When the gas-phase protolysis ZrF4 + N2H4 → Zr(NH2NH)F3 + HF is calculated with ωB97X-D3(BJ), the Zr–F bond distance (reacting bond, first reactant) is 1.90 Å, the Mayer's bond order for the reacting zirconium-fluorine bond in the first-listed reactant is 0.92, the Zr partial charge in the first reactant (Hirshfeld scheme) is 1.06 e, the length of the hydrogen–nitrogen bond that reacts in the second reactant is 1.02 Å and the second-reactant Mayer bond order for the H–N bond that undergoes reaction is 0.99. When gaseous ZrF3(OH) is calculated with PBE0-D3(BJ), the Zr-L bond length (L bound through F) is 1.901 Å, the Zr-L bond length (L bound through O) is 1.897 Å, the IAO net atomic charge on the central zirconium atom is 1.90 e and the net atomic charge of the central zirconium atom by Bader partitioning is 2.76 e. When gaseous ZrFCl2⁺ (singlet, cation of: dichlorofluorozirconium) is calculated with ωB97X-D3(BJ), the d(Zr–F) is 1.840 Å, the distance from central Zr to ligand Cl is 2.251 Å, the Cl–Zr–Cl valence angle is 111 ° and the Cl–Zr–F angle is 111 °. When the gas-phase formation of ZrF₃I and HF from ZrF₄ and HI by protonolysis is calculated with ωB97X-D3(BJ), the Zr–F bond distance (reacting bond, first reactant) is 1.90 Å, the Mayer's bond order for the reacting zirconium-fluorine bond in the first-listed reactant is 0.92, the Zr partial charge in the first reactant (Hirshfeld scheme) is 1.06 e, the length of the hydrogen–iodine bond that reacts in the second reactant is 1.61 Å and the second-reactant Mayer bond order for the H–I bond that undergoes reaction is 0.99. When the post-reaction complex of the ligand exchange ZrF₄ + Al(C₂H₅)₃ → Zr(C₂H₅)F₃ + Al(C₂H₅)₂F in the gas phase (singlet) is calculated with ωB97X-D3(BJ), the Zr–F distance (bond broken in the reaction) is 2.15 Å, the MBO of the Zr–F bond that breaks in the reaction is 0.38, the Al–C distance (bond broken in the reaction) is 4.36 Å, the MBO of the Al–C bond that breaks in the reaction is 0.00, the zirconium–carbon distance for the bond that the reaction forms is 2.18 Å and the Mayer bond order (MBO) of the Zr–C bond created during the reaction is 1.03. When gaseous ZrF(NMe2)3 is calculated with PBE0-D3(BJ), the Zr-L bond length (L bound through F) is 1.947 Å, the Zr-L bond length (L bound through N) is 2.033 Å, the IAO net atomic charge on the central zirconium atom is 1.50 e and the net atomic charge of the central zirconium atom by Bader partitioning is 2.46 e. We ran ωB97X-D3(BJ) on the reactant complex of the gas-phase ligand exchange ZrF4 + AlH(CH3)2 → ZrHF3 + Al(CH3)2F (singlet) and found that its Zr–F distance (bond broken in the reaction) is 2.13 Å, its MBO of the Zr–F bond that breaks in the reaction is 0.38, its Al–H distance (bond broken in the reaction) is 1.58 Å, its MBO of the Al–H bond that breaks in the reaction is 0.96, its zirconium–hydrogen distance for the bond that the reaction forms is 4.04 Å and its Mayer bond order (MBO) of the Zr–H bond created during the reaction is 0.00. When the reaction of ZrF₄ with Si₂H₆ to form Zr(SiH₃)F₃ and SiH₃F in the gas phase is calculated with ωB97X-D3(BJ), the Zr–F bond distance (reacting bond, first reactant) is 1.90 Å, the Mayer's bond order for the reacting zirconium-fluorine bond in the first-listed reactant is 0.92, the Zr partial charge in the first reactant (Hirshfeld scheme) is 1.06 e, the r_Si–Si (reacting bond, reactant 2) is 2.33 Å, the order of the reacting silicon-silicon bond in the second reactant from Mayer analysis is 0.95 and the Hirshfeld atomic charge of Si at the reaction center in reactant 2 is 0.2 e. We ran PBE0-D3(BJ) on gaseous ZrF4 and found that its Zr-L bond length (L bound through F) is 1.891 Å, its IAO net atomic charge on the central zirconium atom is 1.98 e and its net atomic charge of the central zirconium atom by Bader partitioning is 2.78 e. When gaseous ZrF2(NMe2)2⁻ (doublet, anion of: bis(dimethylamido)difluorozirconium) is calculated with ωB97X-D3(BJ) (remark: the ion is at best metastable), the distance from central Zr to ligand F is 1.999 Å, the distance from central Zr to ligand N is 2.124 Å, the F–Zr–F valence angle is 170 °, the F–Zr–N angle is 92 ° and the N–Zr–N valence angle is 138 °. We ran ωB97X-D3(BJ) on the transition state of the gas-phase ligand exchange ZrF4 + SiH2Cl2 → ZrClF3 + SiH2ClF (singlet path) and found that its Zr···F separation in the bond undergoing cleavage is 2.17 Å, its MBO of the breaking Zr–F bond is 0.33, its Si···Cl separation in the bond undergoing cleavage is 2.41 Å, its MBO of the breaking Si–Cl bond is 0.57, its length of the developing zirconium–chlorine bond is 2.51 Å and its Mayer bond index for the forming Zr-Cl bond is 0.60. We ran ωB97X-D3(BJ) on the transition state for the insertion reaction ZrF₄ + SiH₂ → Zr(SiH₂F)F₃ in the gas phase (singlet path, step 2 of 2) and found that its Zr–F distance (bond broken in the reaction) is 2.79 Å, its MBO of the Zr–F bond that breaks in the reaction is 0.09, its zirconium–silicon distance for the bond that the reaction forms is 2.67 Å, its Mayer bond order (MBO) of the Zr–Si bond created during the reaction is 0.89, its silicon–fluorine distance for the bond that the reaction forms is 1.66 Å and its Mayer bond order (MBO) of the Si–F bond created during the reaction is 0.92. When the transition state of the gas-phase abstraction reaction between ZrF₄ and CH₃ to give ZrF₃ and CH₃F (doublet path) is calculated with ωB97X-D3(BJ), the Zr···F separation in the bond undergoing cleavage is 2.08 Å, the MBO of the breaking Zr–F bond is 0.47, the length of the developing carbon–fluorine bond is 1.73 Å and the Mayer bond index for the forming C-F bond is 0.37. When gaseous ZrF4(SMe2) (name: (dimethyl sulfide)tetrafluorozirconium) is calculated with ωB97X-D3(BJ), the distance from central Zr to ligand F is 1.921 Å, the d(Zr–S) is 2.781 Å, the smallest F–Zr–F valence angle is 100 °, the largest fluorine–zirconium–fluorine bond angle is 120 °, the smallest F–Zr–S valence angle is 79 ° and the largest ∠F–Zr–S is 178 °. When gaseous ZrF4⁻ (doublet, anion of: zirconium tetrafluoride) is calculated with ωB97X-D3(BJ), the distance from central Zr to ligand F is 1.987 Å, the smallest F–Zr–F valence angle is 95 ° and the largest fluorine–zirconium–fluorine bond angle is 145 °. We ran ωB97X-D3(BJ) on the ZrF₄ + CH₃OH → Zr(CH₃O)F₃ + HF protolysis transition state in the gas phase (singlet path) and found that its Zr···F separation in the bond undergoing cleavage is 2.29 Å, its MBO of the breaking Zr–F bond is 0.34, its H···O separation in the bond undergoing cleavage is 1.34 Å, its MBO of the breaking H–O bond is 0.29, its length of the developing zirconium–oxygen bond is 2.04 Å and its Mayer bond index for the forming Zr-O bond is 0.65. When the reactant complex of the gas-phase ligand exchange ZrF4 + Zn(C2H5)2 → Zr(C2H5)F3 + Zn(C2H5)F (singlet) is calculated with ωB97X-D3(BJ), the Zr–F distance (bond broken in the reaction) is 1.93 Å, the MBO of the Zr–F bond that breaks in the reaction is 0.84, the Zn–C distance (bond broken in the reaction) is 2.00 Å, the MBO of the Zn–C bond that breaks in the reaction is 0.83, the zirconium–carbon distance for the bond that the reaction forms is 2.69 Å and the Mayer bond order (MBO) of the Zr–C bond created during the reaction is 0.21.